DFT results

Task: estimate the DFT-r2SCAN result for interstitial H in Na6Ba3Zr26N39 (space group P3).
Answer: binding energy of one added H atom 1.75 eV and volume that one added H atom takes up -0.4 Å³

Q: What does DFT-r2SCAN give for interstitial H in W3Si5B (space group Cmcm)?
A: The binding energy of one added H atom is -1.83 eV, the volume that one added H atom takes up is 3.1 Å³ and the change of the cell's net moment with one H atom added is 0.00 μB.

Task: estimate the DFT-r2SCAN result for a H_i center in orthorhombic BiIn3AuNa (space group Cmcm).
Answer: binding energy of one added H atom -0.53 eV, volume that one added H atom takes up 15.8 Å³ and change of the cell's net moment with one H atom added 0.00 μB

Q: What does DFT-r2SCAN give for interstitial H in HfZrCN (space group P4/mmm) (remark: in a cell of 16 atoms)?
A: The binding energy of one added H atom is -1.53 eV and the volume that one added H atom takes up is 2.6 Å³.

Q: What does DFT-r2SCAN give for interstitial H in LuY12Mg45 (space group R3m)?
A: The binding energy of one added H atom is 1.17 eV, the volume that one added H atom takes up is 0.2 Å³ and the change of the cell's net moment with one H atom added is 0.00 μB.

Task: estimate the r²SCAN+rVV10 result for interstitial H in Er4SbAs3 (space group Pm-3m) (remark: in a cell of 8 atoms).
Answer: binding energy of one added H atom -1.07 eV and volume that one added H atom takes up 1.5 Å³

Task: estimate the r²SCAN+rVV10 result for a H_i center in rhombohedral BiSnZnSb (space group R3m).
Answer: binding energy of one added H atom -0.83 eV, volume that one added H atom takes up 13.8 Å³ and change of the cell's net moment with one H atom added 0.00 μB

Q: What does DFT-r2SCAN give for interstitial H in ZrZnGa2 (space group I4/mmm)?
A: The binding energy of one added H atom is -0.25 eV, the volume that one added H atom takes up is 2.9 Å³ and the change of the cell's net moment with one H atom added is 0.00 μB.

Q: What does DFT-r2SCAN give for interstitial H in Zr5In12Sn3 (space group I4/m)?
A: The binding energy of one added H atom is -0.71 eV, the volume that one added H atom takes up is 4.5 Å³ and the change of the cell's net moment with one H atom added is 0.00 μB.

Q: What does DFT-r2SCAN give for a H_i center in cubic Ni4MgCa (space group F-43m)?
A: The binding energy of one added H atom is 0.31 eV, the volume that one added H atom takes up is 5.3 Å³ and the change of the cell's net moment with one H atom added is -0.65 μB.

Task: estimate the DFT-r2SCAN result for a H_i center in rocksalt scandium arsenide.
Answer: binding energy of one added H atom -1.05 eV, volume that one added H atom takes up 1.5 Å³ and change of the cell's net moment with one H atom added 0.00 μB

Task: estimate the DFT-r2SCAN result for a H_i center in tetragonal Hf2SiAs3 (space group P-4m2).
Answer: binding energy of one added H atom -0.59 eV, volume that one added H atom takes up 4.5 Å³ and change of the cell's net moment with one H atom added 0.00 μB

Q: What does DFT-r2SCAN give for a H_i center in trigonal Ga3MgTe4 (space group P-3m1)?
A: The binding energy of one added H atom is -1.23 eV, the volume that one added H atom takes up is 17.3 Å³ and the change of the cell's net moment with one H atom added is 0.00 μB.

Task: estimate the DFT-r2SCAN result for a H_i center in Cu3Au-type PtNi3.
Answer: binding energy of one added H atom -0.17 eV, volume that one added H atom takes up 1.8 Å³, change of the cell's net moment with one H atom added -0.92 μB and net moment lost on adding one H atom 0.92 μB

Task: estimate the r²SCAN+U result for interstitial H in Mg9MnO10 (space group Cmmm).
Answer: binding energy of one added H atom -3.25 eV, volume that one added H atom takes up 4.1 Å³ and change of the cell's net moment with one H atom added 1 μB

Task: estimate the DFT-r2SCAN result for a H_i center in monoclinic ordered In0.2Al0.8N (space group P21).
Answer: binding energy of one added H atom -2.52 eV, volume that one added H atom takes up 5.8 Å³ and change of the cell's net moment with one H atom added 0.99 μB

Q: What does DFT-r2SCAN give for a H_i center in hexagonal Co2Fe3Si3 (space group P63/mcm) (remark: in a cell of 32 atoms)?
A: The binding energy of one added H atom is 0.07 eV and the volume that one added H atom takes up is -0.1 Å³.

Task: estimate the DFT-r2SCAN result for a H_i center in hexagonal Ta7B2C6 (space group P63/mmc).
Answer: binding energy of one added H atom -1.89 eV, volume that one added H atom takes up 2.8 Å³ and change of the cell's net moment with one H atom added 0.00 μB

Q: What does DFT-r2SCAN give for a H_i center in orthorhombic IrGe (space group Pnma)?
A: The binding energy of one added H atom is -0.46 eV, the volume that one added H atom takes up is 2.8 Å³ and the change of the cell's net moment with one H atom added is 0.00 μB.

Q: What does DFT-r2SCAN give for a H_i center in tetragonal Zn2Ni12CoRe (space group P4/mmm)?
A: The binding energy of one added H atom is 0.04 eV, the volume that one added H atom takes up is 2.1 Å³, the change of the cell's net moment with one H atom added is -0.60 μB and the net moment lost on adding one H atom is 0.60 μB.

Q: What does DFT-r2SCAN give for a H_i center in monoclinic V6Sc9C14 (space group C2/m)?
A: The binding energy of one added H atom is 1.18 eV, the volume that one added H atom takes up is -1.2 Å³ and the change of the cell's net moment with one H atom added is 0.00 μB.

Task: estimate the DFT-r2SCAN result for interstitial H in Ti2VN3 (space group P63/mmc).
Answer: binding energy of one added H atom -1.57 eV, volume that one added H atom takes up 3.0 Å³ and change of the cell's net moment with one H atom added 0.42 μB

Q: What does DFT-r2SCAN give for interstitial H in ZrNbC2 (space group I41/amd) (remark: in a cell of 16 atoms)?
A: The binding energy of one added H atom is -1.29 eV and the volume that one added H atom takes up is 3.2 Å³.

Task: estimate the DFT-r2SCAN result for a H_i center in orthorhombic AlGaBeO4 (space group Imma).
Answer: binding energy of one added H atom -3.44 eV, volume that one added H atom takes up 3.5 Å³ and change of the cell's net moment with one H atom added 1 μB

Task: estimate the DFT-r2SCAN result for a H_i center in monoclinic Mo4ZrHf12Sc7N24 (space group C2).
Answer: binding energy of one added H atom -1.55 eV, volume that one added H atom takes up 3.9 Å³ and change of the cell's net moment with one H atom added 0.00 μB

Task: estimate the DFT-r2SCAN result for a H_i center in tetragonal Co2FeTi (space group P4/mmm).
Answer: binding energy of one added H atom -0.29 eV, volume that one added H atom takes up 3.7 Å³, change of the cell's net moment with one H atom added 0.87 μB and net moment lost on adding one H atom -0.87 μB

Q: What does DFT-r2SCAN give for a H_i center in orthorhombic NiCo5TaHf (space group Immm)?
A: The binding energy of one added H atom is 0.28 eV, the volume that one added H atom takes up is 0.8 Å³, the change of the cell's net moment with one H atom added is -0.97 μB and the net moment lost on adding one H atom is 0.97 μB.

Task: estimate the DFT-r2SCAN result for a H_i center in tetragonal Hf4MgN5 (space group I4/m).
Answer: binding energy of one added H atom -1.57 eV, volume that one added H atom takes up 3.5 Å³ and change of the cell's net moment with one H atom added 0.00 μB

Task: estimate the DFT-r2SCAN result for a H_i center in trigonal PtLiSb2 (space group P-3m1).
Answer: binding energy of one added H atom -0.72 eV, volume that one added H atom takes up 6.7 Å³ and change of the cell's net moment with one H atom added 0.00 μB

Task: estimate the DFT-r2SCAN result for a H_i center in cubic CoTa (space group Pm-3m).
Answer: binding energy of one added H atom -0.25 eV, volume that one added H atom takes up 2.4 Å³, change of the cell's net moment with one H atom added 0.65 μB and net moment lost on adding one H atom -0.65 μB

Q: What does DFT-r2SCAN give for interstitial H in LuNiAl4 (space group Cmcm)?
A: The binding energy of one added H atom is -0.33 eV, the volume that one added H atom takes up is 1.9 Å³ and the change of the cell's net moment with one H atom added is 0.00 μB.

Q: What does DFT-r2SCAN give for a H_i center in rhombohedral ZnIr2Ru3Si4 (space group R-3m) (remark: in a cell of 30 atoms)?
A: The binding energy of one added H atom is -1.40 eV and the volume that one added H atom takes up is 5.7 Å³.